DFT results

Ga₂CdAu (space group Cmcm, no. 63) by DFT (PBEsol) -> DOS within ~0.2 eV of EF 0.309 states/eV per atom
L12 Pt₃Hf by GW (G0W0 from PBEsol) -> DOS within ~0.2 eV of EF 0.048 states/eV per atom
Ni₃Co₅ (space group Cmmm, no. 65), uniaxial ε_[100] = +2.25%, ε⊥ = 0 by r2SCAN meta-GGA -> magnetization M 1.4 μ_B/atom
Sb₂Te₃ (space group R3̄m, no. 166), biaxially strained by -0.75% in the (101̄0) plane by r²SCAN+D3(BJ) -> DOS within ~0.2 eV of EF 0.279 states/eV per atom, strain-induced change in total energy 0.387 meV atom⁻¹, mean in-plane stress σ∥ (positive = tensile) -0.234 GPa
Ga₂CdS₂Se₂ (space group P1, no. 1), in the MnGa₂S₂Se₂ lattice by LC-ωPBE -> Debye temperature derived from elastic moduli 268.8 K
Li2CaZrAs4 (space group P4mm), -0.75% biaxial strain in the (110) plane by DFT (PBEsol) -> atomic volume 18 Å^3/atom
PdCaO₃ (space group P6₃mc, no. 186) by r2SCAN meta-GGA -> atomic volume 13 Å^3/atom
bcc Cr, +6.75% [001]/[110] shear strain by DFT-LDA -> DOS within ~0.2 eV of EF 0.707 states/eV per atom, average electron speed at the Fermi level 5.435 10⁵ m/s, strain-induced change in total energy 16.50 meV atom⁻¹, shear stress 7.174 GPa
PbNa2GeO4 (space group I222) by r2SCAN meta-GGA (remark: doubtful) -> electron band mass 0.74 mₑ
ordered ZrS₀.₅Te₁.₅ (space group P3̄m1, no. 164) by rev-vdW-DF2 -> atomic volume 28 Å^3/atom
HfTiAsSb (space group P63mc) by HSE06 hybrid DFT -> DOS within ~0.2 eV of EF 0.271 states/eV per atom, Hill shear modulus 57.05 GPa, VRH-averaged elastic modulus E 143.1 GPa, elastic stiffness coefficient c11 140.0 GPa, elastic stiffness coefficient c12 49.53 GPa, elastic stiffness coefficient c13 86.43 GPa
Ge₃Sb₂Se₃Te₃ (space group R3m, no. 160) by rev-vdW-DF2 -> ΔEf -0.2 eV/atom
GaNi₉Sc₂ (space group P4/mmm, no. 123), biaxially strained by +2.4% in the (001) plane by HSEsol (remark: doubtful) -> atomic volume 12 Å^3/atom
Mn₄TiSc (space group P4/mmm, no. 123) by PET-OMat-S (machine-learned potential) -> atomic volume 13 Å^3/atom
Ta4Co3Ir3Al6 (space group C2) by r2SCAN meta-GGA -> volumetric mass density 11.66 g/cm^3, mean NN distance 2.666 Å, a 16.55 Å, lattice parameter b 5.457 Å, c lattice constant 5.473 Å, conventional unit cell angle β 109.2 degrees
Pb₂RuLiO₆ (space group R3, no. 146) by DFT-LDA -> magnetization M 0.0 μ_B/atom